Computed values

- monoclinic ScTi(BO3)2 [P2/c, monoclinic]: HSE calculated band gap 2.83 eV
- rhombohedral Ca3Sc2S5 [R-3m, rhombohedral]: r2SCAN+rVV10 ΔHf -2.33 eV per atom
- LiSrO [P4/nmm], (110) surface: r²SCAN surface energy σ 0.47 J/m^2
- hexagonal Ta2IrN [P-6m2, hexagonal]: a learned potential, on a structure that the potential relaxed and DFT didn't volume after relaxation with a machine-learning interatomic potential instead of DFT 13.32 Å3/atom, E_f (MLIP energy and geometry, not DFT-relaxed) -0.770 eV per atom, MLIP energy above competing phases (MLIP-relaxed structure, no DFT relaxation) 184 meV per atom